| compound | system | method | remark | result |
|---|---|---|---|---|
| one HF molecule on free-standing graphene with a divacancy | dissociated and chemisorbed | r2SCAN+rVV10 | bonds of the sheet break open; one such state, which may not be the lowest | maximum displacement d_max of any atom in the sheet 0.77 Å; net spin moment 0.00 Bohr magnetons |
| isolated CH4 molecule on defect-free, free-standing hexagonal bilayer SiO2 | translocation transition state | r2SCAN+rVV10 | - | maximum displacement d_max of any atom in the sheet 0.17 Å; sheet deformation energy 0.36 eV; net spin moment 0.00 Bohr magnetons |
| one Kr atom on free-standing monolayer h-BN with a six-atom hole (one ring) whose 6 rim atoms each carry one H | at the transition state for passing through | r2SCAN+rVV10 | - | maximum displacement d_max of any atom in the sheet 1.59 Å; sheet deformation energy 1.23 eV; net spin moment 0.00 Bohr magnetons |
| one Ne atom on free-standing monolayer 1H-MoS2 with O in place of one S of the upper face | in its physisorption well on the upper side | r2SCAN+rVV10 | - | maximum displacement d_max of any atom in the sheet 0.01 Å; net spin moment 0.00 Bohr magnetons |
| one HF molecule on free-standing monolayer 1H-MoS2 with one Mo vacancy | in the physisorbed state | r2SCAN+rVV10 | - | maximum displacement d_max of any atom in the sheet 0.18 Å; net spin moment 0.00 Bohr magnetons |